[AM05] L12 Pt3Ga (space group Pm-3m): electronic DOS in a window of about ±0.2 eV centered on the Fermi energy = 0.636 states/eV per atom, average Fermi velocity = 3.528 10⁵ m/s
[DFT-PBEsol] GeGa2Te4, 2D slab: electronic DOS in a window of about ±0.2 eV centered on the Fermi energy = 0.200 states/eV per atom
[MACE-MPA-0 (machine-learned potential)] AlInO3 (space group R3c): volume = 10.6 A^3/atom
[PET-OMAD-S (machine-learned potential)] Ta3CN2 (space group Pmm2), uniaxial [100] strain of -1.6%: volume = 11.4 A^3/atom
[SevenNet-0 (machine-learned potential)] Cu3CdS4 (space group P3m1): formation energy from the elements = -0.23 eV atom⁻¹
[GW (G₀W₀@PBE)] tetragonal PbTiO3 (space group P4mm): theoretical direct band gap = 3.818 eV
[HSEsol] PbSiS4 (space group P-4m2): theoretical direct band gap = 1.611 eV
[PBE+D3(BJ)] TeCrO6 (space group Pm): electron band mass = 0.96 m₀
[MACE-MPA-0 (machine-learned potential)] Au4InSb (space group F-43m) (remark: without LO-TO splitting): highest optical phonon frequency at Γ = 176 cm-1
[SevenNet-0 (machine-learned potential)] NbY3O7 (space group Cmmm): softest optical mode frequency at q = 0 (negative if unstable) = -173.2 cm-1
[HSE06@PBE] BiLiO2 (space group R-3m): theoretical direct band gap = 2.483 eV
[DFT-PBE] InBiS2Te (space group Imm2), under 2 GPa pressure: volume = 30.6 A^3/atom